HSE predicts that a neutral germanium monovacancy (V_Ge) in magnesium rhodium aluminum germanide Mg2RhAl4Ge2 in No. 12 (36-atom cell) has a N(E) within ~0.4 eV of EF of 0.210 states/eV per atom.
MS-B86bl predicts that the Cu-Zn-Ga compound Cu7Zn2Ga2 in No. 44 has a N(E) within ~0.4 eV of EF of 0.270 states/eV per atom.